{"formula": "A-type Gd2O3", "case": "(11-20) face, 3.7 Å film", "xc": "HSE06", "magnetic moment [μB per atom]": 2.80}
{"formula": "Fe2Ge", "sg": "I4/mmm", "case": "(110) face, 10.8 Å film", "xc": "HSE06", "magnetic moment [μB per atom]": 1.94}
{"formula": "CoS2O6F2", "sg": "P-3", "case": "2D sheet, 1 layer", "xc": "LDA+U", "magnetic moment [μB per atom]": 0.27}
{"formula": "Sc2Mn2Ga2C", "sg": "C2/m", "case": "(100) face, 4.3 Å film", "xc": "r²SCAN", "magnetic moment [μB per atom]": 1.09}